First-principles data

Q: What does r2SCAN give for an added boron atom in amorphous W2N (in one cell, at the most stable site, with nearby atoms W 2.14, W 2.19, W 2.20, W 2.29, W 2.29, W 2.37, W 2.49 Å away) (remark: a most stable site has a host atom moved to another place, and a lower one may have been missed; a learned potential made the glass)?
A: The vibrational frequency of B in the fixed host (lowest of three modes) is 445 cm⁻¹, the vibrational frequency of B in the fixed host (middle of three modes) is 653 cm⁻¹ and the vibrational frequency of B in the fixed host (highest of three modes) is 761 cm⁻¹.

Q: What does rev-vdW-DF2 give for subsurface interstitial B under the Mo/Si-terminated tetragonal MoSi2(110) surface (1.9 B atoms/nm², most stable site up to 2.15 Å deep) (remark: metastable, as a structure with a displaced host atom lies lower)?
A: The vibrational frequency of B in the fixed host (lowest of three modes) is 411 cm⁻¹, the vibrational frequency of B in the fixed host (middle of three modes) is 565 cm⁻¹ and the vibrational frequency of B in the fixed host (highest of three modes) is 602 cm⁻¹.